DFT results

compound  space group  case  theory  result
dimagnesium silicate  Fd-3m, no. 227  -  derived from a search for surface states (r²SCAN)  surface-to-bulk band gap ratio (semilocal DFT) 63 %
In<sub>8</sub>Te<sub>12</sub>S<sub>3</sub>  C2/c, no. 15  -  DFT-r2SCAN  r2SCAN electronic dielectric constant 11.08
Co<sub>7</sub>Si<sub>16</sub>Bi  Fm-3m, no. 225  -  DFT-r2SCAN  net magnetization 0.00 μ_B/atom
Hf6GaSb2  P-62m  -  DFT-PBEsol  surface energy weighted by Wulff facet area fractions 1.86 J/m²; percentage of total facet area from the dominant form in the equilibrium morphology 42.6 %; Wulff shape flatness 1; elongation of the equilibrium morphology 1.06; ECS sphericity 0.96; formation energy of a 5 nm nanoparticle -0.245 eV/atom
MoPd<sub>12</sub>  Im-3, no. 204  interstitial N atom  DFT-r2SCAN  N binding energy (one added atom) -1.36 eV; V(host + one N atom) − V(host) 11.8 Å³; N-induced change in net cell magnetic moment (one atom added) 0.00 Bohr magnetons
MgZr<sub>6</sub>Sn  P-6m2, no. 187  -  DFT-PBEsol  V/N 21.6 Å³ per atom
Mg<sub>6</sub>HfS<sub>8</sub>  Fm-3m, no. 225  -  DFT-r2SCAN  ρ<sub>calc</sub> 3.42 g/cm3; E<sub>hull</sub> (compound itself excluded from the hull) 11 meV per atom; cohesive energy E<sub>c</sub> 4.37 eV/atom
Ra<sub>5</sub>Nb<sub>5</sub>O<sub>17</sub>  Immm, no. 71  -  DFT-r2SCAN  K<sub>0</sub> 105 GPa
CdGa<sub>2</sub>GeN<sub>4</sub>  I-42m, no. 121  -  DD-r²SCANH with spin-orbit coupling  offset of the lowest direct gap above the band gap computed with DD-r²SCANH 0.00 eV
ScZr4N4  I4/m  -  DFT-r2SCAN  net magnetization 0.00 μ_B/atom
Ta<sub>5</sub>Sb<sub>4</sub>  I4/m, no. 87  (1 1 0)-oriented surface  DFT-r2SCAN  surface energy γ 0.77 J/m²
coesite (silicon dioxide)  -  interstitial N atom  the study of a defect (r²SCAN, against HSE06's band edges)  defect formation energy (DFE) with E<sub>F</sub> at the center of the band gap, under defect-favoring growth conditions 5.80 eV; formation energy of the interstitial with the Fermi level at midgap, referenced to the pure element 4.77 eV
MgZn<sub>2</sub>O<sub>3</sub>  Immm, no. 71  -  DFT-r2SCAN  net magnetization 0.00 μ_B/atom
CaSn(BO<sub>3</sub>)<sub>2</sub>  R-3, no. 148  -  r²SCAN+U  K<sub>0</sub> 129 GPa
Ga2SbP  I-42d  -  r²SCAN+rVV10  shear modulus of elasticity 45 GPa; Young's modulus E 112 GPa
CdInSbTe  R3m, no. 160  (11-20)-oriented surface, sites: 1  the study of adsorption in the RPA (on RPBE's orbitals and r²SCAN's structures)  ΔE_H* (RPA) 0.86 eV